| crystal | space group | system | functional | remark | result |
|---|---|---|---|---|---|
| O vacancy in the near-interface region of amorphous Al₂O₃ on a single MoS₂ layer | - | 6.3 Å into the amorphous Al2O3 from interface 2, at a site bonded to 3 Al, Fermi level at the VBM of monolayer MoS2, against O2 molecules | HISS | one site in one model; includes a wider rearrangement of the stack; an unsure charge correction; not checked against measurements | E_form(q = +1) 3.44 eV |
| sinoite (Si₂N₂O) | - | Si-site vanadium, charge -2, spin 3/2, about C1 symmetry, nucleus: V with 1 O at 1.92 Å and 3 N at 2.04 to 2.05 Å, part of the defect and with the most spin | r²SCAN on HSE06 geometries | - | spin-up minus spin-down electron count in the atom's Voronoi cell 2.572 electrons |
| 2H-MoS₂ | P6₃/mmc, #194 | F-Ta pair (F(S)–Ta(Mo)), 2H polytype, at the measured lattice, charge 0, atom: S with 2 Mo at 2.41 to 2.42 Å and 1 Ta at 2.43 Å, 2.4 Å from the defect | r²SCAN | - | QTAIM atomic charge of S in the ground state -0.72 e; Δq_Bader(S) relative to the pristine bulk -0.09 e |
| product complex of the gas-phase ligand exchange Ni(CH2CHCH2)Cp + SiH2I2 → NiCpI + SiH2ICH2CHCH2 | - | singlet | ωB97X-D3(BJ) | - | distance between the Si and C atoms that become bonded in the reaction 1.87 Å; Mayer bond index of the Si-C bond that the reaction creates 1.05 |
| clean (110) surface of GaP | - | etch step CHF3(g) → CHF2 (on 1 P) + F (on 1 Ga) (CHF3 breaking its C-F bond), 1.25 nm² cell | r²SCAN+rVV10 | - | q_TS(Ga) of the reacting atom (Bader) 1.10 e; q_TS(C) of the reacting atom (Bader) 1.63 e; q_TS(F) of the reacting atom (Bader) -0.69 e |
| Sb ad-cluster of 5 atoms on Rh(111) | - | lowest heaped or upright form | PBEsol | - | smallest Sb-Sb separation within the cluster 2.99 Å; d_min(Rh_surf) 2.54 Å; cluster net charge from Bader analysis 1.50 e; Hirshfeld-partitioned net spin moment on the supported cluster 0.0 μ_B; cluster/support interaction energy with the isolated cluster kept at its adsorbed geometry (positive for attraction) 11.84 eV |
| amorphous indium-gallium oxide (1:5 In:Ga) | - | Ga atom (bonded to 4 O; 2.85 Å from the defect) at interstitial H (charge +1; as a hydroxyl; nearest metals Ga at 2.3 Å, Ga at 2.6 Å, Ga at 2.8 Å, Ga at 2.8 Å and Ga at 2.8 Å) | LAK on r²SCAN geometries | such values missed their lab check; a learned potential made the glass | C_Q(⁷¹Ga) -12.0 MHz |
| reaction Co(tmeda)Cl2* → Co(CH3N(CH2)CH2CH2N(CH3)CH3)Cl2* + H* on Co/Si-terminated CoSi(100) precovered with 5.1 CH3 per nm² | - | 1.56 nm² cell, tmeda: tetramethylethylenediamine | rev-vdW-DF2 | this method missed its lab check on clean surfaces' barriers; the barrier may be too low, as DFT didn't follow the whole path | transition-state energy relative to the adsorbed reactant 1.68 eV; transition-state energy relative to the gas-phase reactant -0.26 eV |
| Ti(CH2)(CH3)Cp2 adsorbed on Si/Ti-terminated C54-TiSi2(131) (axes a < b < c) | - | - | rev-vdW-DF2 | an adsorbate's ring lies on the surface, and has nearly left its metal | Bader charge on the adsorbate (net) -2.23 e; Δφ on adsorption at 1.84 nm² per adsorbate -0.49 eV |
| interstitial N₂ molecule in a-InZnO with In:Zn = 1:5 | - | mean over sites beside voids | HISS + transition-state theory with r²SCAN prefactors | a learned potential made the glass; not checked against measurements; a lower hop is often missed; one hop doesn't show how mobile it is | log10 of the lowest-barrier hop's rate per second, charge 0, N₂ moving to another site, at 100 °C -8.4; log10 of the lowest-barrier hop's rate per second, charge 0, N₂ moving to another site, at 250 °C -2.2; log10 of the lowest-barrier hop's rate per second, charge 0, N₂ moving to another site, at 400 °C 1.2 |
| single Rh adatom at a close-packed step of Au(100) | - | - | transition-state theory on r²SCAN+rVV10 | this method missed its lab check on barriers; the adatom is metastable, as it's lower once it enters or rearranges the surface; functionals disagree on its spin | k_terrace per path for hopping (T = 25 °C) 3e-06 s⁻¹; k_terrace per path for hopping (T = 100 °C) 0.013 s⁻¹; k_terrace per path for hopping (T = 250 °C) 190 s⁻¹; k_terrace per path for hopping (T = 400 °C) 37000 s⁻¹ |
| amorphous In-Zn oxide (In:Zn = 1:1) | - | O atom (bonded to 3 In and 1 Zn at 2.09 to 2.19 Å), defect-free, quenched sample 6 | r²SCAN | such values missed their lab check; a learned potential made the glass | C_Q (e²qQ/h) of ¹⁷O 1.31 MHz; EFG asymmetry parameter η 0.06 |
| amorphous indium-zinc oxide (5:1 In:Zn) | - | In atom (bonded to 6 O at 2.13 to 2.30 Å), defect-free, quenched sample 5 | HSE06 on r²SCAN geometries | such values missed their lab check, which had only other elements; a learned potential made the glass | ¹¹⁵In quadrupolar coupling constant C_Q 152 MHz |
| aqueous cleavage of the Si-O bond of Si-OH at a corner of the cage Si4O6, whose other corners bear H (a cluster model of SiO2) by H3PO4 | - | 3 further explicit waters, etchant at 1 mol/L, associative path | ωB97M-V/SMD//B3LYP-D4 | this method missed its lab check | reactant-complex free energy at 25 °C, referenced to the free reactants 12.3 kJ/mol; ΔG of TS1 for Si-O bond formation at 25 °C with respect to the separate reactants 39.6 kJ/mol |
| MoO₂Cl₂* dissociation to MoO₂Cl* + Cl* on CO/Mo(321) with 7.2 CO species/nm² | - | 1.11 nm² cell | rev-vdW-DF2 | this method missed its lab check on clean surfaces' barriers; the layer rearranges into a higher form than its reference, and a lower one may exist; it may split as it lands; the barrier may be too high, as the path starts above the reactants' lowest state; the surface itself rearranges | transition-state energy relative to the adsorbed reactant 0.59 eV |
| extra oxygen atom in an interstitial position near the boundary between HfO₂ (amorphous) and WSe₂ (monolayer) | - | 0.2 Å into the monolayer WSe2 from interface 1, bonded to 1 Hf + 1 Se at charge 0, bonded to 3 Hf at charge -2, Fermi level at the VBM of monolayer WSe2, against O2 molecules | HISS | one site in one model; the defect moves or rebonds away from this site; its depth differs with its charge; not checked against measurements | E_form(q = -2) -0.73 eV |
| α-quartz SiO2 | P3221 | Hf on Si's site next to interstitial O, in its lowest form at each charge | HSE06 | not checked against measurements | lowest principal elastic dipole moment at charge 0 (positive sign: defect expands the lattice) 1.6 eV; P_2 (q = 0), elastic dipole tensor eigenvalue with P_1 ≤ P_2 ≤ P_3 (positive for expansion) 7.2 eV; highest principal component of the elastic dipole tensor, P_max (charge state 0, positive for expansion of the host) 9.7 eV |
| hydroxylated (0001) surface of wurtzite ZnO with 5.6 bridging OH groups per nm² | - | loss peak (mostly the O-H stretch of OH bonded to three Zn) in the infrared difference spectrum (after less before, reacting groups only, field normal to the surface, 20 cm-1 line width) of the step O-H* + HfCl4 → O-HfCl3* + HCl, 1.1 nm² cell | r²SCAN+rVV10 | not checked against measurements; the slab has an unscreened polarization field; the product may have lower forms | per-cell reduction in infrared intensity I_IR, from peak height as a single-line equivalent 4.1 km/mol |
| the aqueous cleavage of the Si-O bond of SiH3-OH by F⁻ | - | 3 further explicit waters, etchant at 1 mol/L, associative path | DLPNO-CCSD(T)/CBS//B3LYP-D4 plus ωB97M-V/SMD solvation | this method missed its lab check; the change with temperature is unreliable; rough, as its top isn't a saddle | log10 of the reaction rate per bond in 1/s from the Eyring equation at 80 °C with 1 M etchant -0.5 |
| elementary step Ti(CH₃)Cl₃* + * → TiCl₃* + CH₃* on Al-terminated Al₃Ti(110) | - | - | r²SCAN+rVV10//rev-vdW-DF2 | the same calculation in rev-vdW-DF2 missed its lab check; the program warned about an electronic state | transition-state energy relative to the adsorbed reactant 0.59 eV; transition-state energy relative to the gas-phase reactant -1.74 eV |
| c-BN | - | B-site Zn, charge 0, spin 1/2, about C3v symmetry, nucleus: B with 4 N at 1.50 to 1.58 Å, 3.19 Å from the atom with the most spin, mean of 6 alike | HSE06 | in a test radical the isotropic part was over 25% off the all-electron value | isotropic hyperfine parameter a for ¹¹B -2.18 MHz; ¹¹B anisotropic hyperfine constant b (A∥ = a + 2b) 0.41 MHz |
| amorphous Ga-Zn oxide (Ga:Zn = 1:2) | - | Zn atom (bonded to 4 O; 2.69 Å from the defect) at interstitial H (charge +1; as a hydroxyl; nearest metals Ga at 2.5 Å, Zn at 2.6 Å, Zn at 2.7 Å, Ga at 2.8 Å and Zn at 3.0 Å) | r²SCAN | such values missed their lab check; a learned potential made the glass; includes a lasting rearrangement of the glass | ⁶⁷Zn NMR quadrupolar coupling parameter C_Q 18.6 MHz; EFG asymmetry parameter η 0.46 |
| single H substituting for one O in amorphous In–Al oxide of composition In:Al = 2:1 | - | mean over sites | HSE06 (relaxed in HSE06) | a learned potential made the glass; not checked against measurements | insertion energy per H into the vacancy from H₂ gas, empty charge state 0, filled charge state +1, E_F = CBM (negative means favourable) -0.27 eV; insertion energy per H into the vacancy from H₂ gas, empty charge state +2, filled charge state +1, E_F = CBM (negative means favourable) -0.18 eV |
| amorphous indium gallium zinc oxide (In:Ga:Zn = 1:1:2 in atomic ratio) with interstitial oxygen | - | at a site where it rests at charge 0 as a peroxide ion, with O bonded to Ga at 1.97 Å, Ga at 2.05 Å, and O bonded to Ga at 1.92 Å, Zn at 1.95 Å | HSE06 | a learned potential made the glass; not checked against measurements, and a related check on crystals missed; a single hole may be bound too weakly; one site in one model; includes a lasting rearrangement of the glass; a lower form of another sort isn't counted | effective correlation energy U -1.18 eV |
| diamond-cubic Ge | Fd-3m | Al on Ge's site next to interstitial Li, at the measured lattice, charge 0 | r²SCAN | such values missed their lab check; one k-point can split like atoms by about 0.3 eV | Ge 2p core-electron binding energy shift ΔCEBE referenced to defect-free bulk (initial-state model, mean of 3 atoms at a distance of 2.3 Å from the defect centre) -0.34 eV; Ge 2p core-electron binding energy shift ΔCEBE referenced to defect-free bulk (initial-state model, mean of 3 atoms at a distance of 3.2 Å from the defect centre) 0.11 eV; Ge 2p E_B(defective) − E_B(pristine) in the initial-state picture for an atom 3.7 Å from the defect centre -0.48 eV; Ge 2p core-electron binding energy shift ΔCEBE referenced to defect-free bulk (initial-state model, mean of 3 atoms at a distance of 3.8 Å from the defect centre) 0.13 eV; Ge 2p E_B(defective) − E_B(pristine) in the initial-state picture for an atom 4.2 Å from the defect centre -0.04 eV; Ge 2p core-electron binding energy shift ΔCEBE referenced to defect-free bulk (initial-state model, mean of 3 atoms at a distance of 5.0 Å from the defect centre) -0.08 eV |
| originally bare NbN(100) in which 1.3 N per nm² were replaced by 3 Cl apiece | - | reaction N(surface) + 3 HCl(g) → 3 Cl(surface) + NH3(g), 0.78 nm² cell | RPBE//r²SCAN+rVV10 | not checked against measurements | mean differential reaction energy over the range from zero to this coverage -2.83 eV |
| an O vacancy with added 2 H near the interface of amorphous SiO2 on amorphous InGaZnO4 | - | 3.1 Å into the amorphous InGaZnO4 from interface 2 | HSE06 | one site in one model; shallow levels aren't counted; the passivant doesn't stay bonded at the defect | equilibrium trap charge state with E_F at E_v of a-InGaZnO₄ 4 e; charge state of lowest formation energy at the conduction band minimum of amorphous InGaZnO₄ 2 e |
| Cu2Al3 | P-3m1 | - | r²SCAN | not checked against measurements | bulk ballistic conductance per unit area along [101̄0] at 300 K 0.558 ×10¹⁵ S/m² |
| cuprite Cu₂O | - | Zn-vacancy pair (Zn(Cu)–V(O)), charge -1, atom: Cu with 1 O at 1.94 Å, 2 Cu at 2.34 to 2.38 Å and 1 Zn at 2.58 Å, 1.5 Å from the defect | PBEsol ΔSCF on r²SCAN geometries | such values missed their lab check, which had only other elements; less sure, as charge may have moved towards the hole | ΔE_B(Cu 2p) relative to the perfect crystal -0.49 eV |
| amorphous indium-zinc oxide (2:1 In:Zn) | - | In atom (neighbours O at 2.06, 2.10, 2.11, 2.17 and 2.19 Å; nearest metal Zn at 3.17 Å; 2.39 Å from the defect) at an O vacancy (charge +2; the missing O was bonded to 2 In and 1 Zn; nearest metals In at 2.4 Å, Zn at 2.6 Å, In at 2.8 Å, In at 3.0 Å and In at 3.1 Å) | LAK ΔSCF on r²SCAN geometries | not checked against measurements; a learned potential made the glass; without the cell's charged background, about 0.2 eV higher per unit of positive charge | ΔBE(In 3d) relative to the In mean in the defect-free film 0.13 eV |
| NbC | Fm3̄m, #225 | Nb-site K | r²SCAN | - | QTAIM atomic charge q(K) 0.57 e; magnetic moment on the K atom 0 μ_B; defect relaxation volume 7.8 Å³; minimum K-C distance 2.40 Å |
| C diffusion along the Σ9 (111)/(-1-15)[1-10] asymmetric tilt grain boundary in fcc Cu | - | - | RPBE | the same calculation in r2SCAN missed its lab check | relative stability of substitutional C (energy above the lowest-energy C state there) 0.60 eV |